formula; space group; method; remark; heat of formation [eV/atom]
NbW; Fd3̄m; rev-vdW-DF2; -; -0.05
Cd₃MgS₂Se₂; Fmm2; r2SCAN meta-GGA; -; -0.98
AgIn₃Ni; P3m1; r2SCAN meta-GGA; -; -0.09
Al₅AsP₂Sb₂; I4̄m2; PET-MAD-S 1.6 (machine-learned potential); -; -0.47
MgS₃Te₂Zn₄; Cm; r2SCAN+D3(BJ); doubtful: it includes the strain energy of another functional's geometry; -0.91
BGa₄P₅; R3m; r2SCAN+D3(BJ)-ATM; -; -0.36
FeGa₁₂Ru₃; Amm2; DFT (PBEsol); -; -0.34
AuBrO₂Sr₂; R3̄m; PBEsol+D3(BJ); doubtful: it includes the strain energy of another functional's geometry; -2.14
CN₃Nb₂W₂; Pm; r2SCAN meta-GGA; -; -0.77
AlNb4; C2/m; HSE06 hybrid DFT; -; -0.13
Mg2YNbO6; R3; optB86b-vdW; doubtful: it includes the strain energy of another functional's geometry; -3.13
PtSnSb; Pmn21; r2SCAN meta-GGA; -; -0.49
RbIrTe2; P63/mmc; r2SCAN meta-GGA; doubtful: two programs disagree under PBEsol; -0.62
SiSnTe₃; P3̄1m; HSE06 hybrid DFT; doubtful: it includes the strain energy of another functional's geometry; -0.18
CuGeRh₂; Fm3̄m; mBEEF; -; -0.45
Na₂PdSe₂; Cmc2₁; r2SCAN+D3(BJ); doubtful: it includes the strain energy of another functional's geometry; -0.96